Computed values

Task: estimate the r2SCAN result for the oxygen-zirconium pair (Oᵢ–Zr_La) in hexagonal La₂O₃ (P3̄m1, #164) (charge state +1, at the O site with 6 La neighbors at 2.73 Å) (remark: such values missed their lab check, which had only other elements).
Answer: ΔEB(La 3d) relative to the perfect crystal (initial state, mean of 2 atoms 3.1 Å from the defect centre) 0.12 eV, initial-state La 3d core-level binding energy shift relative to the pristine crystal for an atom 3.4 Å from the defect center 0.23 eV, initial-state La 3d core-level binding energy shift relative to the pristine crystal for an atom 3.7 Å from the defect center -0.05 eV and initial-state La 3d core-level binding energy shift relative to the pristine crystal for an atom 4.5 Å from the defect center 0.25 eV